DFT results

TaN (P-6m2), free-standing 0.76 nm thick (10-10) film, thickness: 6 atomic layers, faces: nonequivalent, top termination: Ta, T: 300 K, current direction: [0001], projection: atomic spheres by DFT (r2SCAN) → fraction of the ballistic conductance carried by layer 1 from the top (Ta) 63.7 %, fraction of the ballistic conductance carried by layer 2 from the top (N) 5.6 %, fraction of the ballistic conductance carried by layer 3 from the top (Ta) 12.2 %, fraction of the ballistic conductance carried by layer 4 from the top (N) 1.1 %, fraction of the ballistic conductance carried by layer 5 from the top (Ta) 14.0 %, fraction of the ballistic conductance carried by layer 6 from the top (N) 3.4 %
bare Ru(0001), surface Ru atom (bonded to 9 Ru, and to S of the adsorbate; 0.1 Å above the adsorbate-free surface's top heavy atom; one of 3 alike) beside adsorbed atomic S, coverage 0.99 per nm² by r2SCAN+rVV10 → smallest bond length d(Ru–Ru) 2.59 Å, longest Ru–Ru bond length 2.87 Å, Ru(surface)-S(adsorbate) bond distance 2.30 Å
(01-12) InF3, reaction In* + F* + HCl(g) → InCl* + HF(g) at a top In atom (originally bonded to 6 F), 1.17 nm^2 surface supercell by RPBE//r2SCAN+rVV10 (remark: not checked against measurements) → ΔE_rxn for the ligand-uptake step -0.21 eV
Ge, Bi–vacancy pair (Bi_Ge–v_Ge), net magnetization 2 μB (q = -1), 1 μB (q = -2) by hybrid DFT (HSE06) (remark: the spin is unsure; depends on the cell's size; such values missed their lab check) → Franck–Condon energy EFC in final charge state -1, from the ground-state geometry of initial charge state -2 0.05 eV, Huang–Rhys factor on the q = -1 potential energy surface, starting from the q = -2 structure 3.8, effective vibrational energy ħΩ of the charge -1 state along the -1/-2 configuration coordinate 12 meV, Franck–Condon energy EFC in final charge state -2, from the ground-state geometry of initial charge state -1 0.06 eV, Huang–Rhys factor on the q = -2 potential energy surface, starting from the q = -1 structure 4.4, effective vibrational energy ħΩ of the charge -2 state along the -1/-2 configuration coordinate 13 meV
gas-phase dissociation SiCl2(NEt2) → SiCl2 + NEt2 by r2SCAN-D4//ωB97X-D3(BJ) (remark: not checked against measurements) → ΔE_diss(0 K) 2.30 eV
gas-phase reaction AlCl3(C2H4) → AlCl3 + C2H4 by r2SCAN-D4//PBE0-D3(BJ) (remark: this method missed its lab check) → BDE at 298 K 56.6 kJ/mol
amorphous TiO2 (4.1 OH/nm²) after the reaction Ru(dmbd)(CO)3 → Ru(dmbd)(CO)2* + CO, reaction Ru(dmbd)(CO)2* + H2 → Ru(dmbd)(CO)2(H2) (which leaves the surface), simulation cell cross-section 1.46 nm² by r2SCAN+rVV10 (remark: one patch of a glass that a learned potential made) → dTS(Ru–H) of the bond formed in the reaction 2.91 Å, dTS(Ru–O) of the bond cleaved in the reaction 2.87 Å, lower bound on the saddle-point imaginary frequency 83 cm^-1, zero-point energy correction to the transition-state energy relative to the separated reactants 0.05 eV
zb-AlN:Zn,V with Zn on 4.17% and V on 2.08% of cation sites, fully relaxed Al45Zn2VN48 supercell, one special quasi-random structure by r2SCAN+rVV10 (remark: not checked against measurements) → energy relative to the wurtzite-type (B4) structure 54.2 meV per formula unit